Simulation summary

cubic spinel Zn2GeO4 [Fd-3m, No. 227] by r2SCAN -> volumetric mass density 6.15 g/cm^3, decomposition energy ΔEd (compound minus competing phases) 44 meV per atom, cohesive energy 4.31 eV/atom [lab value: Zn2GeO4 (hexagonal, R-3): density = 4.82 g/cm³]
MgGeP2(001) slab [I-42d, No. 122] by r2SCAN -> surface energy 0.96 J/m²